According to rev-vdW-DF2, COH(ads) on HfSi(210) (Si-term., b < c < a) has a shortest C-Si distance (adsorbate C, surface Si) of 1.88 angstrom, a shortest C-Hf distance (adsorbate C, surface Hf) of 2.13 angstrom, a shortest O-Hf distance (adsorbate O, surface Hf) of 2.43 angstrom, an adsorbate C–O bond length of 1.41 angstrom and an adsorbate O–H bond length of 0.98 angstrom.

According to HSE06 hybrid DFT, Ga incorporated on the Si sublattice neighboring P incorporated on the Si sublattice in low quartz (SiO<sub>2</sub>) (most favourable atomic arrangement for each defect charge) (remark: the supercell may bias an open shell's anisotropy; not checked against measurements) has a dE_f/dε_∥ ((001) biaxial strain, tension positive, charge state +1, E<sub>F</sub> = E<sub>VBM</sub>) of -1 meV/%, a strain derivative of the defect formation energy for uniaxial stress along [100] (tensile strain positive), charge state +1, E<sub>F</sub> at the VBM, minimum over defect orientations of -30 meV/% and a formation energy change per unit tensile strain under [100] uniaxial stress, highest value over orientations, q = +1, E<sub>F</sub> at the valence band maximum of 31 meV/%.

According to r²SCAN on HSE06 geometries, an interstitial Co atom in alpha-Al<sub>2</sub>O<sub>3</sub> (charge +1, spin 1, about S6 symmetry, nucleus: O with 4 Al at 1.85 to 1.98 Å, 4.64 Å from the atom with the most spin, mean of 6 alike) has an e²qQ/h for ¹⁷O of 2.27 MHz and a local spin population from Voronoi analysis of 0.001 electrons.

At the r2SCAN meta-GGA level, La incorporated on the Zr sublattice neighboring a vacant O site in ordered Hf<sub>0.5</sub>Zr<sub>0.5</sub>O<sub>2</sub> (Pc, #7) (at an O site coordinated by 1 Hf and 2 Zr (mean distance 2.11 Å), magnetic moment 0 μB in charge state -1 and 1 μB in charge state -2) (remark: one charge is never the lowest (negative U); such values missed their lab check) shows a ΔE<sub>rel</sub> at q = -1, initial geometry q = -2 of 0.78 eV, a dimensionless Huang–Rhys coupling constant S for the defect relaxing in charge state -1 from its charge -2 geometry of 20, a 1D effective phonon energy ħΩ, charge -1, -1/-2 CCD of 30 meV and a 1D effective phonon energy ħΩ, charge -2, -1/-2 CCD of 28 meV.

At the r²SCAN ΔSCF on r²SCAN+rVV10 geometries level, a surface O atom (bonded to Hf, and to Sb of the adsorbate; accepting an H bond from O; level with the adsorbate-free surface's top heavy atom) beside the adsorbed product of the step O-H* + Sb(NMe2)3 → O-Sb(NMe2)2* + HNMe2 on hydroxylated monoclinic HfO<sub>2</sub>(-111) surface (2.3 terminal OH/nm², 2.3 bridging OH/nm²) (θ = 0.76 nm⁻²) (remark: its lab check passed, but had no case like this; the product may have lower forms; less sure, as electrons probably drifted into a level that the hole pulls down) shows an O 1s core ionization energy (relative to the vacuum level of the surface with no adsorbate, calibrated using one experimental peak) of 535.43 eV, an E<sub>B</sub>(O 1s) − E<sub>B</sub>(substrate O 1s) of 0.22 eV and a screening component of the substrate-referenced oxygen 1s binding-energy shift of 0.07 eV.

At the r2SCAN meta-GGA level, a Zn atom (bonded to 4 O; 3.56 Å from the defect) at an O vacancy with one H 3.4 Å away (charge -1; as H on metal; the missing O was bonded to 1 Ga and 2 Zn; the metals nearest to the vacant site are Zn at 1.6 Å, Zn at 1.7 Å, Zn at 2.1 Å, Zn at 2.2 Å and Zn at 3.3 Å) in amorphous In-Ga-Zn oxide (In:Ga:Zn = 1:1:4) (remark: not checked against measurements; a learned potential made the glass; it may ionize in a larger cell; metals trap two of the electrons, and in HSE06 such forms are almost never as stable as charge +1; includes a lasting rearrangement of the glass; without the cell's charged background, about 0.2 eV higher per unit of positive charge; with the core hole its sign may differ) shows an initial-state Zn 1s core-level shift (CLS) from the mean Zn binding energy in the defect-free film of 0.16 eV and an initial-state Zn 1s core-level binding energy shift relative to the same atom in the defect-free structure of -0.12 eV.

According to r2SCAN meta-GGA, NbAl<sub>3</sub> (I4/mmm, #139) (D0₂₂, ideal shear in the (110)[1-11] system, relaxed (other stresses zero)) has a volumetric strain at a shear strain of 21% of 2.5 %, a volumetric strain at a shear strain of 23.3% of 3.0 %, a volumetric strain at a shear strain of 24.5% of 3.3 %, a volumetric strain at a shear strain of 26.2% of 3.6 % and a volumetric strain at a shear strain of 28% of 3.8 %.

At the r²SCAN+rVV10//rev-vdW-DF2 level, adsorbed CH<sub>2</sub>CHNCH<sub>2</sub> on Al-terminated Ni<sub>2</sub>Al<sub>3</sub>(10-11) (remark: the same calculation in rev-vdW-DF2 missed its lab check on binding energies) shows a ΔG<sub>ads</sub> (harmonic approximation, 200 °C, 10 Pa) of -2.02 eV, a ΔG<sub>ads</sub> (harmonic approximation, 300 °C, 10 Pa) of -1.72 eV and a ΔG<sub>ads</sub> (harmonic approximation, 400 °C, 10 Pa) of -1.43 eV.

According to DFT (PBEsol), the 16-formula-unit anatase TiO<sub>2</sub> cell containing 1 B_Ti and 1 F_O (most stable of the configurations tested, unstressed, P1 space group, axes in the ideal anatase setting with a ≤ b) (remark: not checked against measurements) has an a-axis length of 3.777 angstrom, a lattice constant b of 3.784 angstrom, a c-axis length of 9.477 angstrom, a volume per f.u. of 33.86 Å³ and a largest cell-angle deviation Δθ<sub>max</sub> from 90° of 1.0 deg.

According to r²SCAN+rVV10, one adsorbed H atom on an W(211) substrate (remark: not checked against measurements; the program warned about an electronic state; the slab's magnetism may be an artefact) has an adatom binding energy relative to the free atom (negative = bound) of -3.497 eV.

According to r²SCAN+rVV10, the band of the scissor of CH2 bonded to C and Ru (mixed with the C-C stretch of CH2 bonded to C and Ru; 2 modes per cell) at the reacting site after the step Ru(dmbd)(CO)3 → Ru(dmbd)(CO)2* + CO* (dmbd = 2,3-dimethylbutadiene) on bare Mo(110) (1.1 nm² cell) (remark: not checked against measurements; the product may have lower forms) has a per-cell infrared absorption intensity for light polarized normal to the surface of 0.0 km/mol.

According to DD-r²SCAN, Ge incorporated on the Si sublattice neighboring a vacant C site in 4H-SiC (P6<sub>3</sub>mc, #186) (Si on h and C on k, m = 0 μB at charge 0, m = 1 μB at charge -1, q = -1 in a metastable configuration) (remark: such values missed their lab check) has an E<sub>em</sub> for electron capture at q = 0 (vertical, if radiative) of 0.20 eV, a vertical absorption energy for exciting an electron from the defect at charge -1 to the conduction band of 1.33 eV, a vertical optical emission energy, defect to valence band, charge -1 before capture of 2.18 eV and an optical ionization energy (vertical) for hole detrapping from charge 0 of 3.30 eV.

At the ωB97M-V/SMD//B3LYP-D4 level, H<sub>3</sub>O⁺-assisted hydrolysis of GaCl<sub>2</sub>(H<sub>2</sub>O)–AsH<sub>2</sub> (a cluster mimicking GaAs) at the Ga–As bond in water (reactants plus 3 explicit H2O, etchant conc. 1 M, hydrolysis route) (remark: this method missed its lab check; includes the metal's uptake of water; the metal may hold too few waters) shows an electronic energy of the intermediate relative to the separated reactants (with the bond whole and no new group other than water on the metal) of -40.9 kJ/mol.

At the r2SCAN meta-GGA level, InGaZnO4 (R3m) with Y on 11.1% of the Zn sites (1.4×10²¹ cm⁻³) (crystal with Ga and Zn in separate layers, periodic array of neutral dopants, at the undoped r2SCAN lattice, no spin-orbit coupling) (remark: the same calculation in HSE06 missed its lab check) shows a BM shift (undoped host, RBA, same electron density n) of 1.350 eV, an optical effective mass of the undoped host in the rigid-band approximation at the same electron concentration of 0.467 m_e and a bare plasma frequency ω<sub>p</sub> of the pristine host under rigid-band n-type doping to the same carrier density of 2.01 eV.

At the G0W0 from r²SCAN + r²SCAN relaxation energies level, Re incorporated on the Al sublattice in luzonite Ga<sub>0.75</sub>Al<sub>0.25</sub>As (P-43m, #215) (ordered alloy) (remark: spin-orbit coupling matters here, and is left out; less sure for a partly filled d or f shell; not converged with the cell's size; not checked against measurements) shows a (+1/0) donor level above the valence band of 0.48 eV.

At the HSE06 ΔSCF on r²SCAN+rVV10 geometries level, a C atom (in C10H10Ni; bonded to H and 2 C, and to Si of the surface; one of 2 alike) of reacted NiCp2 (inserted into a surface Si-Si bond) on OH/H-terminated Si(100)-(2×1) (one of each per dimer, all OH on the same side of the dimer row) (θ = 0.85 nm⁻²) (remark: its lab check passed, but had no case like this; the surface is metastable, as it has a lower form; other products may be lower) shows a C 1s core ionization energy (relative to the vacuum level of the surface with no adsorbate, calibrated using one experimental peak) of 288.75 eV.

At the HISS level, interstitial O near the interface of SiO2 on the polar faces of GaN (0.2 Å into the GaN from interface 1, the Ga face, (0001), of GaN against SiO2, bonded to 4 Ga at charge +2, bonded to 3 Ga at charge -2) (remark: one site in one model; includes a wider rearrangement of the stack; the defect moves or rebonds away from this site; its depth differs with its charge; the same calculation in HSE06 missed its lab check) shows a defect effective U parameter centered on charge state +1 of 0.34 eV.

At the RPBE ΔSCF on r²SCAN+rVV10 geometries level, a Ta atom (bonded to 5 N) of intact adsorbed Ta(NMe2)5 on clean NiSi(010) (Pnma setting, b the shortest axis) (θ = 0.44 nm⁻²) (remark: its lab check passed, but had no case like this; the thin slab distorts; the surface is metastable, as it has a lower form; its calibration, in a metal, may not carry over; at best metastable, as a reacted form is lower; less sure for a transition metal in a compound) shows a Ta 4f7/2 core-level binding energy (CLBE, Fermi-level reference, aligned to one measured peak) of 24.86 eV.

According to LAK on r²SCAN geometries, a Zn atom (bonded to 4 O; 2.55 Å from the defect) at interstitial H (charge -1; as a hydroxyl; nearest metals Zn at 2.3 Å, In at 2.4 Å, Zn at 2.5 Å, Zn at 2.6 Å and In at 3.1 Å) in amorphous In-Zn oxide (In:Zn = 1:2) (remark: such values missed their lab check; a learned potential made the glass; it may ionize in a larger cell; metals trap two of the electrons, and in HSE06 such forms are almost never as stable as charge +1; includes a lasting rearrangement of the glass) has a ⁶⁷Zn NQCC (C_Q) of 24.4 MHz.

At the ωB97X-D3(BJ) level, gaseous Hf(OSiH2OSiH2OH)CpCl2 shows a μ of 5.23 D.

At the RPBE//rev-vdW-DF2 level, C<sub>2</sub>H<sub>4</sub>* → 2 CH<sub>2</sub>* on Ir(100) (remark: not checked against measurements) shows a reaction energy with each species adsorbed separately of 0.04 eV.

According to r²SCAN + T-matrix and Boltzmann transport, Bi incorporated on the Si sublattice in beta-Si<sub>3</sub>N<sub>4</sub> (charge state -1, off-site Bi (interstitial–vacancy-like), free-carrier scattering neglected, defect concentration 1×10²⁰ cm⁻³, directionally averaged) (remark: this method missed its lab check on dopants that give free carriers; the defect's scattering is probably a little low; this method makes the pure crystal's conductivity far too high) has an increase in thermal resistivity at 300 K of 15 m K/kW.

At the r2SCAN meta-GGA level, an isolated [2-1-10] wire in vacuum, 1.07 nm in diameter, of TaSi<sub>2</sub> (P6<sub>2</sub>22, #180) (30 atoms per unit cell, composition Ta<sub>10</sub>Si<sub>20</sub>) (remark: this method missed its lab check on elements' work functions; partly reconstructed from the ideal cut; magnetic here, unlike the bulk, perhaps spuriously) shows a work function Φ of 4.47 eV.

According to RPBE//rev-vdW-DF2, the reaction CH3OH* → CH3* + OH* on Ru(10-15) precovered with 1.2 chd per nm² (1.69 nm² cell, chd: 1,3-cyclohexadiene) has an E<sub>TS</sub> − E<sub>IS</sub>, with the adsorbed reactant as initial state of 1.50 eV, a reverse barrier height, E<sub>b</sub>,rev, from products at infinite separation on the surface of 2.61 eV and an apparent activation energy relative to the gas-phase reactant of 1.36 eV.